At the r2SCAN+D3(BJ)-ATM level, the (010) face of tantalum vanadium germanide TaVGe (space group Pnma) (3.4 Å slab) shows a work function Φ of 4.08 eV. At the PBEsol level, a sheet of Fe2Ga2S5 shows a work function Φ of 3.79 eV. According to HSE06, Se substituting for O in Sr2Bi2O2S3 (space group C2/m) (1 in 6) has a calculated widest band gap in the vicinity of the Fermi level of 2.304 eV and a calculated gap between the highest occupied and lowest unoccupied levels of 2.304 eV. At the PBEsol level, the (100) face of tantalum aluminum boride TaAlB (space group Cmcm) (9.9 Å slab) shows an electronic density of states near the Fermi level (within about 0.2 eV) of 0.586 states/eV per atom.